Computed values

We ran DD-PBE0 on HSE06 geometries on a Ru_{C} center in C [Fd3̄m] (charge -1, spin 1/2, about C3v symmetry, nucleus: C with 4 C at 1.54 to 1.56 Å, 3.1 Å from the atom with the most spin, mean of 3 alike) and found that its isotropic HFCC for ¹³C is 9.30 MHz, its dipolar part of the ¹³C hyperfine interaction, (A∥ − A_iso)/2 is 0.53 MHz and its N↑ − N↓ in the atom's Voronoi cell is 0.004 electrons.
We ran BEEF-vdW on rev-vdW-DF2 geometries on an ordered monolayer of the carboxylic acid C9H18O2 (R-COOH → RCOO* + ½ H2, R = octyl) on bare (111)-oriented palladium surface (remark: this kind of calculation missed its lab check; r2SCAN+rVV10's magnetism here may be an artefact) and found that its surface density that minimises the energy per adsorbed molecule (3.81, 4.36 and 5.09 compared) is 3.81 molecules/nm².
We ran rev-vdW-DF2 on the reaction MoCl4* + Al* → MoCl3* + AlCl* on Mo(110) precovered with 14.3 Al per nm² (1.12 nm² cell) (remark: this method missed its lab check on clean surfaces' barriers; the clean surface's value is doubtful; the barrier may be too low, as DFT didn't follow the whole path) and found that its ΔETS relative to the clean surface (gas-phase reference for both) is 2.80 eV.
When a Cd_{Ti} center in tetragonal perovskite BaTiO₃ is calculated with DD-RSH-CAM (remark: the perfect host is probably unstable at 0 K), the minimum Cd–O interatomic distance in charge state 0 is 2.16 Å, the Cd displacement from the ideal lattice site, charge state 0 is 0.08 Å, the minimum Cd–O interatomic distance in charge state -2 is 2.20 Å and the Cd displacement from the ideal lattice site, charge state -2 is 0.08 Å.
When the aqueous cleavage of the Si-Si bond of SiH(OH)2-SiH3 (a cluster model of silicon) by water (helped by NH3) (3 further explicit waters, etchant at 1 mol/L, associative path) is calculated with ωB97M-V/SMD//B3LYP-D4 (remark: this method missed its lab check), the relative free energy of the product complex (PC) at 25 °C, with the sum of the isolated reactants set to zero is -103.1 kJ/mol.
We ran RPBE//r2SCAN+rVV10 on the reaction InCH3(g) → InCH3* (adsorption of a growth species) on clean GaAs(001)-c(4×4)α surface (1.28 nm² cell) (remark: not checked against measurements; a bond of the slab itself opens) and found that its E_ads (negative for exothermic adsorption) is -1.23 eV.
We ran HSE06 hybrid DFT on Sc on Si's site in α-quartz SiO2 [P3221] (remark: a charge may not be stable; the carriers may be the host's own; not checked against measurements) and found that its highest thermodynamically stable charge state is 3 e.
We ran r2SCAN+rVV10 on rescaled r2SCAN geometries on Cl bound to the Ru vacancy in RuTi intermetallic [Pm3̄m] (Cl next to 4 Ti and 1 Ru) (remark: not checked against measurements) and found that its ZPE-uncorrected E_bind(Cl_i–vacancy) with attraction taken as positive is 4.77 eV and its Eb(Cl–vacancy) for interstitial Cl (positive = bound, incl. r²SCAN ZPE) is 4.79 eV.
We ran RPBE//rev-vdW-DF2 on the SiH₂Cl₂* → SiHCl₂* + H* step on CsCl-type RuSi(110) with Ru/Si termination and a tmm precoverage of 2.1 nm⁻² (0.97 nm² cell, tmm: trimethylenemethane) (remark: the surface itself rearranges; the layer rearranges into a higher form than its reference, and a lower one may exist) and found that its reverse Ea relative to isolated adsorbed products is 0.88 eV, its Ea,app (from the gas-phase reactant) is 0.23 eV and its ΔETS relative to the clean surface (gas-phase reference for both) is 0.69 eV.
When the etch step (*Ge)(*Si)GeH2 + H(g) → (*Si)GeH3 + *Ge• (H• breaking the Ge-Ge back bond; once the site has reacted with 1 H2) on H-terminated Si₀.₅Ge₀.₅(100)-(2×1) with one H per dimer atom (at a site with one Ge that starts bonded to H at 1.53, H at 1.54, Si at 2.39 and Ge at 2.43 Å, whose 2.43 Å bond breaks, 1.22 nm² cell) is calculated with rev-vdW-DF2//r2SCAN+rVV10 (remark: not checked against measurements; one random arrangement of the alloy), the energy of reaction (infinitely separated reactants to product) is -1.12 eV.
We ran r2SCAN-D4//rev-vdW-DF2 on solid Fe(C14H14O) (C14H14O has SMILES CC(CC([O-])=C1C=CC=C1)c1cc[cH-]c1) (molecular crystal, space group P212121, 4 formula units per primitive cell) (remark: the same calculation in rev-vdW-DF2 missed its lab check on differences between like compounds) and found that its electronic energy change on sublimation (no vibrational terms) is 106.3 kJ/mol, its enthalpy of sublimation at 298 K is 100.4 kJ/mol and its D4 vdW part of the vibrationless sublimation energy is 60.0 kJ/mol.
When the recoil ejection of H from the surface of tungsten (110) (clean starting surface, added hydrogen coverage 7.1 nm⁻²) (kick along the outward normal to the H atom, which has 3 H-W bonds to the surface and is outermost, 0.85 nm² cell at 0 K) is calculated with r2SCAN meta-GGA, the mean H–W anchoring bond length, pre-kick is 2.00 Å, the net atomic charge from Bader analysis of the H atom about to be kicked is -0.42 e and the mean partial charge from Bader analysis on the tungsten attached to it before momentum transfer is 0.22 e.
We ran LAK on r2SCAN geometries on an O atom (bonded to 2 In, 1 Ga and 1 Zn; 2.46 Å from the defect) at an O vacancy with one H 3.0 Å away (charge -1; as H on metal; the missing O was bonded to 1 Ga and 2 Zn; the metals nearest to the vacant site are Ga at 1.6 Å, Zn at 1.7 Å, Zn at 2.0 Å, Zn at 3.0 Å and Zn at 3.2 Å) in amorphous In-Ga-Zn-O (In:Ga:Zn = 5:1:3) (remark: such values missed their lab check; a learned potential made the glass; it may ionize in a larger cell; metals trap two of the electrons, and in HSE06 such forms are almost never as stable as charge +1; the sign means little, as η is near 1) and found that its C_Q(¹⁷O) is -2.33 MHz.
We ran PBEsol on HSE06 geometries on the Ge_{Zr}-Ge_{Zr} complex in m-ZrO₂ (charge +1, spin 1/2, about Ci symmetry, nucleus: Zr with 7 O at 2.03 to 2.44 Å, 3.92 Å from the atom with the most spin, mean of 2 alike) (remark: the isotropic part is numerically unsure by about 3 MHz; the isotropic part lacks core polarization) and found that its ⁹¹Zr isotropic hyperfine coupling constant is -1.60 MHz.
When the elementary step AlFI₂* + * → AlI₂* + F* on NiAl(100) with Al termination is calculated with r2SCAN+rVV10//rev-vdW-DF2 (remark: the same calculation in rev-vdW-DF2 missed its lab check), the transition-state energy relative to the adsorbed reactant is 0.49 eV and the Ea,app (from the gas-phase reactant) is -2.67 eV.
When a bilayer of MoSiGeN4 (N-Si-N-Mo-N-Ge-N from the bottom) on MoSiGeN4 (N-Ge-N-Mo-N-Si-N from the bottom) in AbBcBbA CbBaBbC stacking (sites lettered from the bottom, anions in capitals) is calculated with rev-vdW-DF2 with spin-orbit coupling (remark: not checked against measurements), the VBM at Γ relative to the vacuum level above is -5.920 eV, the layer-projected weight of the valence band maximum (VBM) on layer 1 from the bottom is 50 %, the layer-projected weight of the valence band maximum (VBM) on layer 2 from the bottom is 50 %, the conduction band minimum at K relative to the top vacuum level is -4.591 eV, the layer 1 contribution to the CBM (layers counted from the bottom) is 50 % and the layer 2 contribution to the CBM (layers counted from the bottom) is 50 %.